Calculated properties

rev-vdW-DF2 predicts that the reaction Rh(C2H4)2(Cp)* → Rh(cyclo[CCHCHCHCH])(C2H4)2* + H* on Rh(211) precovered with 7.9 O per nm² (1.78 nm² surface supercell) (remark: this method missed its lab check on clean surfaces' barriers; the layer rearranges into a higher form than its reference, and a lower one may exist; an adsorbate's ring lies on the surface, and has nearly left its metal; an adsorbed state may be short-lived; the barrier may be too high, as the path starts above the reactants' lowest state) has a transition-state energy relative to the adsorbed reactant of 1.03 eV.
rev-vdW-DF2 predicts that the reaction Al(EtCp)(CH3)* → Al(EtCp)* + CH3* on Al-terminated Ni2Al3(10-11) (remark: this method missed its lab check; an adsorbate's ring lies on the surface, and has nearly left its metal; the barrier may be too low, as DFT didn't follow the whole path) has a transition-state energy relative to the adsorbed reactant of 0.38 eV.
r2SCAN+rVV10//rev-vdW-DF2 predicts that acetylacetonate ligand loss from AlH(acac)* on Al-terminated NiAl(100), leaving AlH* and acac* on the surface (acac: acetylacetonate) (remark: the same calculation in rev-vdW-DF2 missed its lab check) has a transition-state energy relative to the adsorbed reactant of 1.00 eV.
RPBE//rev-vdW-DF2 predicts that the reaction Ru(CH3)Cp(CO)2* → Ru(cyclo[CCHCHCHCH])(CH3)(CO)2* + H* on Ru(0001) precovered with 1.9 (Cp) per nm² (1.59 nm² surface supercell) (remark: the reactant is unbound in this method, so this means little) has a transition-state energy relative to the adsorbed reactant of 0.55 eV.
r2SCAN+rVV10//rev-vdW-DF2 gives the formation of TiCl2* and N(CH3)2* from Ti(N(CH3)2)Cl2* on Ti5Si3(0001) terminated by both Si and Ti atoms (remark: the same calculation in rev-vdW-DF2 missed its lab check; run without spin, with rev-vdW-DF2's change with spin added; the program warned about an electronic state) a transition-state energy relative to the adsorbed reactant of 0.66 eV.
r2SCAN+rVV10//rev-vdW-DF2 gives the reaction Pt(CH3)2(Cp)* → Pt(CH3)(Cp)* + CH3* on Pt(111) (remark: the same calculation in rev-vdW-DF2 missed its lab check; an adsorbate's ring lies on the surface, and has nearly left its metal) a transition-state energy relative to the adsorbed reactant of 0.58 eV.
RPBE//rev-vdW-DF2 predicts that CH2C(CH2)NCHCH_ad → CH2C(CH2)N_ad + C2H2_ad on NiSi(010) (Ni/Si-term., b < a < c) has a transition-state energy relative to the adsorbed reactant of 0.85 eV.
rev-vdW-DF2 gives the reaction Co(tmeda)Cl2* → CoCl2* + tmeda* on Si-terminated CoSi2(111) precovered with 8.1 H per nm² (1.49 nm² cell, tmeda: tetramethylethylenediamine) (remark: this method missed its lab check on clean surfaces' barriers; an adsorbed state may be short-lived; it may split as it lands; the layer has a lower arrangement that the search missed) a transition-state energy relative to the adsorbed reactant of 0.70 eV.
r2SCAN+rVV10//rev-vdW-DF2 gives the reaction Zr(CH3O)(MeCp)2(CH3)* → Zr(cyclo[C(CH3)CHCCHCH])(CH3O)(MeCp)(CH3)* + H* on Al-terminated D023-ZrAl3(110) (remark: the same calculation in rev-vdW-DF2 missed its lab check) a transition-state energy relative to the adsorbed reactant of 0.94 eV and a transition-state level on the energy profile, with the gas-phase reactant as zero of -0.48 eV.
r2SCAN+rVV10//rev-vdW-DF2 gives H transfer from adsorbed SiHBr to the Mo/Si-terminated tetragonal MoSi2(110) surface to give SiBr* and H* (remark: the same calculation in rev-vdW-DF2 missed its lab check; only an estimate, as no saddle converged) a transition-state energy relative to the adsorbed reactant of 0.63 eV.
optB88-vdW//rev-vdW-DF2 predicts that the O-transfer step from adsorbed CHC(O)CO to the Ir(100) surface, CHC(O)CO* → CHC(C)O* + O* (remark: the same calculation in rev-vdW-DF2 missed its lab check) has a transition-state energy relative to the adsorbed reactant of 0.81 eV.
rev-vdW-DF2 predicts that the reaction MoH2(EtCp)2* → MoH2(cyclo[C(CHCH3)CHCHCHCH])(EtCp)* + H* on Mo(110) precovered with 1.7 (EtCp) per nm² (1.75 nm² surface supercell) (remark: this method missed its lab check on clean surfaces' barriers; an adsorbate's ring lies on the surface, and has nearly left its metal) has a transition-state energy relative to the adsorbed reactant of 0.78 eV.